SrP (space group P-62m), electrons; r²SCAN + SOC (remark: The undoped crystal's own electrons and holes change the coefficient by 10 μV/K or more up to 10¹⁸ per cm³ at 900 K, and the second set's often at heavier doping and lower temperature too. Those values hang on the gap, and on giving electrons and holes the same relaxation time. r2SCAN usually makes a gap too narrow. HSE06 gives these bands a gap of 1.12 eV); Seebeck coefficient at 300 K and a carrier concentration of 1e+18 cm⁻³: -416 μV/K; Seebeck coefficient at 300 K and a carrier concentration of 1e+19 cm⁻³: -226 μV/K; Seebeck coefficient at 300 K and a carrier concentration of 1e+20 cm⁻³: -85 μV/K; Seebeck coefficient at 300 K and a carrier concentration of 1e+21 cm⁻³: -44 μV/K
triclinic BaF7P (space group P-1), mobile holes (h⁺); r²SCAN + SOC; Seebeck coefficient at 300 K and a carrier concentration of 1e+18 cm⁻³: 721 μV/K; Seebeck coefficient at 300 K and a carrier concentration of 1e+19 cm⁻³: 522 μV/K; Seebeck coefficient at 300 K and a carrier concentration of 1e+20 cm⁻³: 322 μV/K; Seebeck coefficient at 300 K and a carrier concentration of 1e+21 cm⁻³: 109 μV/K
orthorhombic strontium arsenide Sr5As4 (space group Cmce), electron carriers; r²SCAN + SOC (remark: The undoped crystal's own electrons and holes change the coefficient by 10 μV/K or more up to 10¹⁸ per cm³ at 600 K and up to 10¹⁹ at 900 K, and the second set's often at heavier doping and lower temperature too. Those values hang on the gap, and on giving electrons and holes the same relaxation time. r2SCAN usually makes a gap too narrow. HSE06 gives these bands a gap of 1.03 eV); Seebeck coefficient at 300 K and a carrier concentration of 1e+18 cm⁻³: -666 μV/K; Seebeck coefficient at 300 K and a carrier concentration of 1e+19 cm⁻³: -468 μV/K; Seebeck coefficient at 300 K and a carrier concentration of 1e+20 cm⁻³: -276 μV/K; Seebeck coefficient at 300 K and a carrier concentration of 1e+21 cm⁻³: -108 μV/K
PbSnTe2 (space group R3m), electrons; r²SCAN + SOC (remark: The undoped crystal's own electrons and holes change the coefficient by 10 μV/K or more up to 10¹⁹ per cm³ at 300 K, up to 10²⁰ at 600 K and up to 10²⁰ at 900 K, and the second set's often at heavier doping and lower temperature too. Those values hang on the gap, and on giving electrons and holes the same relaxation time. r2SCAN usually makes a gap too narrow. HSE06 gives these bands a gap of 0.16 eV); Seebeck coefficient at 300 K and a carrier concentration of 1e+18 cm⁻³: -45 μV/K; Seebeck coefficient at 300 K and a carrier concentration of 1e+19 cm⁻³: -173 μV/K; Seebeck coefficient at 300 K and a carrier concentration of 1e+20 cm⁻³: -108 μV/K; Seebeck coefficient at 300 K and a carrier concentration of 1e+21 cm⁻³: -30 μV/K
monoclinic HO5PSi (space group C2/c), mobile holes (h⁺); r²SCAN + SOC; Seebeck coefficient at 300 K and a carrier concentration of 1e+18 cm⁻³: 662 μV/K; Seebeck coefficient at 300 K and a carrier concentration of 1e+19 cm⁻³: 464 μV/K; Seebeck coefficient at 300 K and a carrier concentration of 1e+20 cm⁻³: 270 μV/K; Seebeck coefficient at 300 K and a carrier concentration of 1e+21 cm⁻³: 108 μV/K
monoclinic AgGeO5Sb (space group C2/c), mobile holes (h⁺); r²SCAN + SOC (remark: The undoped crystal's own electrons and holes change the coefficient by 10 μV/K or more up to 10¹⁸ per cm³ at 600 K and up to 10²⁰ at 900 K, and the second set's often at heavier doping and lower temperature too. Those values, of which some even have their sign reversed, hang on the gap, and on giving electrons and holes the same relaxation time. r2SCAN usually makes a gap too narrow. HSE06 gives these bands a gap of 2.05 eV; The holes are so heavy that they may hop rather than move in bands, which the calculation assumes); Seebeck coefficient at 300 K and a carrier concentration of 1e+18 cm⁻³: 750 μV/K; Seebeck coefficient at 300 K and a carrier concentration of 1e+19 cm⁻³: 552 μV/K; Seebeck coefficient at 300 K and a carrier concentration of 1e+20 cm⁻³: 356 μV/K; Seebeck coefficient at 300 K and a carrier concentration of 1e+21 cm⁻³: 176 μV/K
cubic zinc(II) selenide, electron carriers; r²SCAN + SOC; Seebeck coefficient at 300 K and a carrier concentration of 1e+18 cm⁻³: -233 μV/K; Seebeck coefficient at 300 K and a carrier concentration of 1e+19 cm⁻³: -81 μV/K; Seebeck coefficient at 300 K and a carrier concentration of 1e+20 cm⁻³: -22 μV/K
cubic lanthanum bismuthide (space group Fm-3m), electron carriers; HSE06 + SOC; Seebeck coefficient at 300 K and a carrier concentration of 1e+18 cm⁻³: -10 μV/K; Seebeck coefficient at 300 K and a carrier concentration of 1e+19 cm⁻³: -10 μV/K; Seebeck coefficient at 300 K and a carrier concentration of 1e+20 cm⁻³: -11 μV/K; Seebeck coefficient at 300 K and a carrier concentration of 1e+21 cm⁻³: -12 μV/K
cubic magnesium indium sulfide (space group Fd-3m), electron carriers; r²SCAN + SOC; Seebeck coefficient at 300 K and a carrier concentration of 1e+18 cm⁻³: -471 μV/K; Seebeck coefficient at 300 K and a carrier concentration of 1e+19 cm⁻³: -276 μV/K; Seebeck coefficient at 300 K and a carrier concentration of 1e+20 cm⁻³: -108 μV/K; Seebeck coefficient at 300 K and a carrier concentration of 1e+21 cm⁻³: -28 μV/K
Zn4TeSe2S (space group I-42m), holes; r²SCAN + SOC; Seebeck coefficient at 300 K and a carrier concentration of 1e+18 cm⁻³: 464 μV/K; Seebeck coefficient at 300 K and a carrier concentration of 1e+19 cm⁻³: 279 μV/K; Seebeck coefficient at 300 K and a carrier concentration of 1e+20 cm⁻³: 136 μV/K; Seebeck coefficient at 300 K and a carrier concentration of 1e+21 cm⁻³: 46 μV/K
Pd(NO3)2 (space group P21/c), electrons; r²SCAN + SOC (remark: The electrons are so heavy that they may hop rather than move in bands, which the calculation assumes); Seebeck coefficient at 300 K and a carrier concentration of 1e+18 cm⁻³: -804 μV/K; Seebeck coefficient at 300 K and a carrier concentration of 1e+19 cm⁻³: -606 μV/K; Seebeck coefficient at 300 K and a carrier concentration of 1e+20 cm⁻³: -407 μV/K; Seebeck coefficient at 300 K and a carrier concentration of 1e+21 cm⁻³: -205 μV/K
rhombohedral zinc palladium fluoride ZnPdF6 (space group R-3), electron carriers; HSE06 + SOC; Seebeck coefficient at 300 K and a carrier concentration of 1e+18 cm⁻³: -732 μV/K; Seebeck coefficient at 300 K and a carrier concentration of 1e+19 cm⁻³: -534 μV/K; Seebeck coefficient at 300 K and a carrier concentration of 1e+20 cm⁻³: -337 μV/K; Seebeck coefficient at 300 K and a carrier concentration of 1e+21 cm⁻³: -151 μV/K
monoclinic Cu2GeHgSTe3 (space group Cm), electron carriers; HSE06 + SOC; Seebeck coefficient at 300 K and a carrier concentration of 1e+18 cm⁻³: -264 μV/K; Seebeck coefficient at 300 K and a carrier concentration of 1e+19 cm⁻³: -109 μV/K; Seebeck coefficient at 300 K and a carrier concentration of 1e+20 cm⁻³: -39 μV/K
triclinic AgScCr2O8·2H2O (space group P-1), mobile holes (h⁺); HSE06 + SOC (remark: The holes are so heavy that they may hop rather than move in bands, which the calculation assumes); Seebeck coefficient at 300 K and a carrier concentration of 1e+18 cm⁻³: 713 μV/K; Seebeck coefficient at 300 K and a carrier concentration of 1e+19 cm⁻³: 515 μV/K; Seebeck coefficient at 300 K and a carrier concentration of 1e+20 cm⁻³: 319 μV/K; Seebeck coefficient at 300 K and a carrier concentration of 1e+21 cm⁻³: 136 μV/K
tetragonal Bi2OSSr5 (space group P4/mmm), electron carriers; r²SCAN + SOC (remark: The undoped crystal's own electrons and holes change the coefficient by 10 μV/K or more up to 10¹⁸ per cm³ at 900 K, and the second set's often at heavier doping and lower temperature too. Those values hang on the gap, and on giving electrons and holes the same relaxation time. r2SCAN usually makes a gap too narrow. HSE06 gives these bands a gap of 0.90 eV); Seebeck coefficient at 300 K and a carrier concentration of 1e+18 cm⁻³: -348 μV/K; Seebeck coefficient at 300 K and a carrier concentration of 1e+19 cm⁻³: -170 μV/K; Seebeck coefficient at 300 K and a carrier concentration of 1e+20 cm⁻³: -67 μV/K; Seebeck coefficient at 300 K and a carrier concentration of 1e+21 cm⁻³: -37 μV/K
Ba2Ti3O8 (space group C2/m), holes; HSE06 + SOC; Seebeck coefficient at 300 K and a carrier concentration of 1e+18 cm⁻³: 677 μV/K; Seebeck coefficient at 300 K and a carrier concentration of 1e+19 cm⁻³: 479 μV/K; Seebeck coefficient at 300 K and a carrier concentration of 1e+20 cm⁻³: 284 μV/K; Seebeck coefficient at 300 K and a carrier concentration of 1e+21 cm⁻³: 118 μV/K
monoclinic S2Se2SiSr2 (space group P2_1/m), mobile holes (h⁺); HSE06 + SOC; Seebeck coefficient at 300 K and a carrier concentration of 1e+18 cm⁻³: 470 μV/K; Seebeck coefficient at 300 K and a carrier concentration of 1e+19 cm⁻³: 276 μV/K; Seebeck coefficient at 300 K and a carrier concentration of 1e+20 cm⁻³: 114 μV/K; Seebeck coefficient at 300 K and a carrier concentration of 1e+21 cm⁻³: 32 μV/K
half-Heusler NiSbSc, electron carriers; r²SCAN + SOC (remark: The undoped crystal's own electrons and holes change the coefficient by 10 μV/K or more up to 10¹⁸ per cm³ at 300 K, up to 10¹⁹ at 600 K and up to 10²⁰ at 900 K, and the second set's often at heavier doping and lower temperature too. Those values, of which some even have their sign reversed, hang on the gap, and on giving electrons and holes the same relaxation time. HSE06 gives these bands a gap of 0.35 eV); Seebeck coefficient at 300 K and a carrier concentration of 1e+18 cm⁻³: -594 μV/K; Seebeck coefficient at 300 K and a carrier concentration of 1e+19 cm⁻³: -416 μV/K; Seebeck coefficient at 300 K and a carrier concentration of 1e+20 cm⁻³: -222 μV/K; Seebeck coefficient at 300 K and a carrier concentration of 1e+21 cm⁻³: -67 μV/K
Cs2B12H12 (space group Fm-3), holes; HSE06 + SOC (remark: The holes are so heavy that they may hop rather than move in bands, which the calculation assumes); Seebeck coefficient at 300 K and a carrier concentration of 1e+18 cm⁻³: 871 μV/K; Seebeck coefficient at 300 K and a carrier concentration of 1e+19 cm⁻³: 673 μV/K; Seebeck coefficient at 300 K and a carrier concentration of 1e+20 cm⁻³: 474 μV/K; Seebeck coefficient at 300 K and a carrier concentration of 1e+21 cm⁻³: 275 μV/K
monoclinic ordered AuTe0.5S0.5 (space group Cm), electron carriers; r²SCAN + SOC (remark: The undoped crystal's own electrons and holes change the coefficient by 10 μV/K or more up to 10²⁰ per cm³ at 300 K, up to 10²⁰ at 600 K and up to 10²⁰ at 900 K, and the second set's often at heavier doping and lower temperature too. Those values hang on the overlap, and on giving electrons and holes the same relaxation time. r2SCAN can close a real gap. HSE06 gives these bands no gap); Seebeck coefficient at 300 K and a carrier concentration of 1e+18 cm⁻³: -6 μV/K; Seebeck coefficient at 300 K and a carrier concentration of 1e+19 cm⁻³: -7 μV/K; Seebeck coefficient at 300 K and a carrier concentration of 1e+20 cm⁻³: -18 μV/K; Seebeck coefficient at 300 K and a carrier concentration of 1e+21 cm⁻³: -21 μV/K
AlN (space group F-43m), holes; HSE06 + SOC; Seebeck coefficient at 300 K and a carrier concentration of 1e+18 cm⁻³: 735 μV/K; Seebeck coefficient at 300 K and a carrier concentration of 1e+19 cm⁻³: 536 μV/K; Seebeck coefficient at 300 K and a carrier concentration of 1e+20 cm⁻³: 339 μV/K; Seebeck coefficient at 300 K and a carrier concentration of 1e+21 cm⁻³: 150 μV/K
trigonal AlPSi (space group P3m1), mobile holes (h⁺); HSE06 + SOC; Seebeck coefficient at 300 K and a carrier concentration of 1e+18 cm⁻³: 514 μV/K; Seebeck coefficient at 300 K and a carrier concentration of 1e+19 cm⁻³: 321 μV/K; Seebeck coefficient at 300 K and a carrier concentration of 1e+20 cm⁻³: 149 μV/K; Seebeck coefficient at 300 K and a carrier concentration of 1e+21 cm⁻³: 45 μV/K
triclinic bismuth niobium oxide Bi3NbO7 (space group P-1), mobile holes (h⁺); HSE06 + SOC; Seebeck coefficient at 300 K and a carrier concentration of 1e+18 cm⁻³: 590 μV/K; Seebeck coefficient at 300 K and a carrier concentration of 1e+19 cm⁻³: 395 μV/K; Seebeck coefficient at 300 K and a carrier concentration of 1e+20 cm⁻³: 216 μV/K; Seebeck coefficient at 300 K and a carrier concentration of 1e+21 cm⁻³: 69 μV/K
Tl2HgSnSe4 (space group I-42m), holes; r²SCAN + SOC (remark: The undoped crystal's own electrons and holes change the coefficient by 10 μV/K or more up to 10¹⁹ per cm³ at 900 K, and the second set's often at heavier doping and lower temperature too. Those values hang on the gap, and on giving electrons and holes the same relaxation time. r2SCAN usually makes a gap too narrow. HSE06 gives these bands a gap of 0.91 eV); Seebeck coefficient at 300 K and a carrier concentration of 1e+18 cm⁻³: 422 μV/K; Seebeck coefficient at 300 K and a carrier concentration of 1e+19 cm⁻³: 230 μV/K; Seebeck coefficient at 300 K and a carrier concentration of 1e+20 cm⁻³: 76 μV/K; Seebeck coefficient at 300 K and a carrier concentration of 1e+21 cm⁻³: 17 μV/K
monoclinic zinc hafnium oxide Zn2HfO4 (space group C2/m), mobile holes (h⁺); HSE06 + SOC; Seebeck coefficient at 300 K and a carrier concentration of 1e+18 cm⁻³: 577 μV/K; Seebeck coefficient at 300 K and a carrier concentration of 1e+19 cm⁻³: 382 μV/K; Seebeck coefficient at 300 K and a carrier concentration of 1e+20 cm⁻³: 213 μV/K; Seebeck coefficient at 300 K and a carrier concentration of 1e+21 cm⁻³: 110 μV/K
orthorhombic cesium difluorophosphate (space group Pnma), electron carriers; HSE06 + SOC; Seebeck coefficient at 300 K and a carrier concentration of 1e+18 cm⁻³: -405 μV/K; Seebeck coefficient at 300 K and a carrier concentration of 1e+19 cm⁻³: -214 μV/K; Seebeck coefficient at 300 K and a carrier concentration of 1e+20 cm⁻³: -70 μV/K
LaAl3(BO3)4 (space group R32), holes; HSE06 + SOC; Seebeck coefficient at 300 K and a carrier concentration of 1e+18 cm⁻³: 554 μV/K; Seebeck coefficient at 300 K and a carrier concentration of 1e+19 cm⁻³: 357 μV/K; Seebeck coefficient at 300 K and a carrier concentration of 1e+20 cm⁻³: 175 μV/K; Seebeck coefficient at 300 K and a carrier concentration of 1e+21 cm⁻³: 65 μV/K
rhombohedral rubidium praseodymium sulfide RbPrS2 (space group R-3m), electron carriers; HSE; Seebeck coefficient at 300 K and a carrier concentration of 1e+18 cm⁻³: -532 μV/K; Seebeck coefficient at 300 K and a carrier concentration of 1e+19 cm⁻³: -335 μV/K; Seebeck coefficient at 300 K and a carrier concentration of 1e+20 cm⁻³: -153 μV/K; Seebeck coefficient at 300 K and a carrier concentration of 1e+21 cm⁻³: -42 μV/K
monoclinic BrHK2O (space group P2_1/m), mobile holes (h⁺); r²SCAN + SOC (remark: The holes are so heavy that they may hop rather than move in bands, which the calculation assumes); Seebeck coefficient at 300 K and a carrier concentration of 1e+18 cm⁻³: 778 μV/K; Seebeck coefficient at 300 K and a carrier concentration of 1e+19 cm⁻³: 579 μV/K; Seebeck coefficient at 300 K and a carrier concentration of 1e+20 cm⁻³: 383 μV/K; Seebeck coefficient at 300 K and a carrier concentration of 1e+21 cm⁻³: 198 μV/K
cubic ordered Ga0.75Al0.25Sb (space group P-43m), mobile holes (h⁺); r²SCAN + SOC (remark: The undoped crystal's own electrons and holes change the coefficient by 10 μV/K or more up to 10¹⁸ per cm³ at 600 K and up to 10¹⁹ at 900 K, and the second set's often at heavier doping and lower temperature too. Those values, of which some even have their sign reversed, hang on the gap, and on giving electrons and holes the same relaxation time. r2SCAN usually makes a gap too narrow. HSE06 gives these bands a gap of 0.83 eV); Seebeck coefficient at 300 K and a carrier concentration of 1e+18 cm⁻³: 395 μV/K; Seebeck coefficient at 300 K and a carrier concentration of 1e+19 cm⁻³: 207 μV/K; Seebeck coefficient at 300 K and a carrier concentration of 1e+20 cm⁻³: 71 μV/K
PbFCl-type calcium hydride chloride, mobile holes (h⁺); r²SCAN + SOC (remark: The holes are so heavy that they may hop rather than move in bands, which the calculation assumes); Seebeck coefficient at 300 K and a carrier concentration of 1e+18 cm⁻³: 743 μV/K; Seebeck coefficient at 300 K and a carrier concentration of 1e+19 cm⁻³: 545 μV/K; Seebeck coefficient at 300 K and a carrier concentration of 1e+20 cm⁻³: 346 μV/K; Seebeck coefficient at 300 K and a carrier concentration of 1e+21 cm⁻³: 142 μV/K
trigonal SiTe3Y (space group P-31m), mobile holes (h⁺); r²SCAN + SOC (remark: The undoped crystal's own electrons and holes change the coefficient by 10 μV/K or more up to 10¹⁸ per cm³ at 900 K, and the second set's often at heavier doping and lower temperature too. Those values hang on the gap, and on giving electrons and holes the same relaxation time. r2SCAN usually makes a gap too narrow. HSE06 gives these bands a gap of 1.21 eV); Seebeck coefficient at 300 K and a carrier concentration of 1e+18 cm⁻³: 504 μV/K; Seebeck coefficient at 300 K and a carrier concentration of 1e+19 cm⁻³: 309 μV/K; Seebeck coefficient at 300 K and a carrier concentration of 1e+20 cm⁻³: 137 μV/K; Seebeck coefficient at 300 K and a carrier concentration of 1e+21 cm⁻³: 55 μV/K